{"formula": "tetragonal AlLaRu2Ge2", "sg": "P4mm", "xc": "rev-vdW-DF2", "computed band gap [eV]": 0.0}
{"formula": "tetragonal Cs2GeCl5I", "sg": "I4mm", "xc": "HSE", "computed band gap [eV]": 2.4}
{"formula": "rhombohedral Cd2Pt3Si", "sg": "R-3m", "xc": "DFT-LDA", "computed band gap [eV]": 0.0}
{"formula": "orthorhombic CsPH2", "sg": "Imm2", "xc": "evGW0@r2SCAN", "computed band gap [eV]": 4.3}
{"formula": "monoclinic RhPt5", "sg": "P2/m", "xc": "optB86b-vdW", "computed band gap [eV]": 0.0}
{"formula": "wurtzite GaN", "sg": "P63mc", "xc": "AK13", "computed band gap [eV]": 2.7, "experimental value": "band gap 3.39 eV (bulk)"}
{"formula": "orthorhombic VCu", "sg": "Pmma", "xc": "GGA-PBEsol", "computed band gap [eV]": 0.0}
{"formula": "Nb2CuCS2", "sg": "P3m1", "xc": "r2SCAN+SOC", "computed band gap [eV]": 0.0}
{"formula": "tetragonal NbNi2", "sg": "I4/mmm", "xc": "PBEsol+DMFT", "computed band gap [eV]": 0.0}
{"formula": "rhombohedral Y3InS6", "sg": "R3", "xc": "HSE", "computed band gap [eV]": 2.9}
{"formula": "monoclinic Na2In3Br5", "sg": "C2/m", "xc": "r²SCAN", "computed band gap [eV]": 2.2}
{"formula": "tetragonal ordered ZrIn0.5Al0.5", "sg": "P4/mmm", "case": "(100) biaxial strain, ε = +1%", "xc": "GGA-PBEsol", "computed band gap [eV]": 0.0}